First-principles data

TaAlRu3 in Cmcm by r2SCAN+SOC -> energy of formation -0.47 eV/atom
rhombohedral SrBaK$_2$I$_6$ in R3 by GGA-PBEsol -> bulk modulus 13 GPa
cubic HgMg$_3$S$_4$ in P$\bar{4}$3m by LDA -> volume 22.5 Å³/atom
Be5NbO6 in C2/m by HSE -> volume 7.9 Å³/atom
rhombohedral Bi$_3$AsSe$_6$ in R3m, +2% biaxial strain parallel to (0001), zero out-of-plane strain by r2SCAN+D3(BJ) (remark: without LO-TO splitting) -> top optical phonon 196 cm-1
rhombohedral Si$_3$C in R3m, under 10 GPa pressure by WC -> density of states within about 0.2 eV of the Fermi level 0.218 states/eV per atom, mean Fermi velocity 8.529 10⁵ m/s
trigonal Pt$_2$TiO$_6$ in P$\bar{3}$1m by r²SCAN -> mean electron mass 0.63 m_e
monoclinic CdZn$_2$HgSSe$_3$ in Cm by r²SCAN -> hole mass (harmonic mean over directions) 0.218 m_e, highest zone-centre vibration of the computed cell 270.0 cm⁻¹, energy of mixing from HgZn3SSe3 and HgCd3SSe3 in the Cm structure 7.111 meV/atom
tetragonal GeSi$_7$C$_8$ in P$\bar{4}$m2 by GFN1-xTB (tight binding) (remark: without LO-TO splitting) -> top optical phonon 772 cm-1
trigonal WTa$_3$Hf$_2$C$_6$ in P$\bar{3}$m1 by LDA -> density of states within about 0.4 eV of the Fermi level 0.309 states/eV per atom
tetragonal In$_3$Al$_3$Ru$_4$Mn$_2$ in I4/mmm by r²SCAN (remark: doubtful: two programs disagree under PBEsol) -> mean distance to the nearest neighbour 2.645 Å, lattice constant a 4.508 Å, lattice constant c 18.07 Å
rhombohedral Ga$_3$InP$_4$ in R3m, keeping the InGa$_3$As$_4$ lattice by HISS -> theoretical smallest direct gap 1.587 eV
tetragonal Al$_4$PAs$_2$Sb in I$\bar{4}$ by TM -> mean electron mass 0.28 m_e
tetragonal SnGe$_3$Si$_6$ in I$\bar{4}$m2 by r²SCAN -> theoretical smallest direct gap 0.484 eV
tetragonal In$_4$P$_2$AsSb in P$\bar{4}$2m by PET-OMAD-S (machine-learned potential) -> volume 28.2 Å³/atom
monoclinic InTl$_3$K$_2$I$_6$ in C2 by r²SCAN -> lowest optical phonon at the zone centre (negative if imaginary) 22.36 cm⁻¹, mean electronic relative permittivity 4.437, long-wavelength refractive index (mean over directions) 2.107
orthorhombic GaInB$_2$N$_4$ in Amm2, +1.2% axial strain in the [010] direction by r2SCAN+D3(BJ)-ATM -> energy relative to the unstrained cell 1.299 meV/atom, uniaxial stress, positive in tension 3.694 GPa
monoclinic Zn$_2$Ru$_3$Ge in P2/m by SevenNet-l3i5 (machine-learned potential) -> highest zone-centre vibration of the computed cell 236.3 cm⁻¹
monoclinic Bi$_3$SbSe$_6$ in Pm by rVV10 -> volume 29.6 Å³/atom
CaAs3 in C2/m by r2SCAN+rVV10+SOC (remark: doubtful: it includes the strain energy of another functional's geometry) -> energy of formation -0.69 eV/atom
cubic PtMoNbTi in F$\bar{4}$3m by r²SCAN (remark: without LO-TO splitting) -> top optical phonon 229 cm-1
trigonal AgPt in P$\bar{3}$m1 by r2SCAN+SOC -> volume 16.1 Å³/atom
LaScPt2Zn in I-4m2, -3% biaxial strain in the (001) plane by r²SCAN -> volume 20.3 Å³/atom
tetragonal Ga$_2$NAs in P$\bar{4}$m2 by r²SCAN -> density 5.747 g/cm³, mean distance to the nearest neighbour 2.141 Å, lattice constant a 3.610 Å, lattice constant c 5.065 Å, mean distance from the N site to its 4 nearest neighbours 2.067 Å
MgPd5As in P4/mmm by GGA-PBEsol -> density of states within about 0.2 eV of the Fermi level 0.380 states/eV per atom, shear modulus (Hill average) 62.06 GPa, Young's modulus (Hill average) 164.7 GPa, elastic constant C11 217.6 GPa, elastic constant C12 134.8 GPa, elastic constant C13 125.3 GPa
ScInAuAl in Pmmm by PET-MAD-S 1.6 (machine-learned potential) -> volume 18.9 Å³/atom
monoclinic SiC in C2/m, -3.6% [100] uniaxial strain, lateral dimensions fixed by OFR2 -> energy relative to the unstrained cell 20.64 meV/atom, uniaxial stress, positive in tension -16.65 GPa
NiWS4 in P2/c by GGA-PBEsol -> lowest optical phonon at the zone centre (negative if imaginary) 27.88 cm⁻¹
cubic Pt$_3$Co in Pm$\bar{3}$m, (001) in-plane biaxial strain of +1.5% by HSE -> density of states within about 0.2 eV of the Fermi level 0.487 states/eV per atom, spin polarisation near the Fermi level -1.33 %, largest spin moment on one atom 2.498 μB, energy relative to the unstrained cell 3.576 meV/atom, mean in-plane stress, positive in tension 2.846 GPa; vs experimental value: unstrained Pt3Co (Cu3Au type, Pm-3m): ordered moment 1.64 μB (for Co, atomically ordered)
tetragonal SnZn$_2$SiP$_4$ in I$\bar{4}$ by HSE -> volume 20.9 Å³/atom
cubic Au$_7$V in Fm$\bar{3}$m by PET-OMat-S (machine-learned potential) -> energy of formation 0.06 eV/atom
monoclinic Zr$_3$HfGe$_4$ in Cm by TM (remark: doubtful: it includes the strain energy of another functional's geometry) -> energy of mixing from ZrGe and HfGe in the Cmcm structure 0.500 meV/atom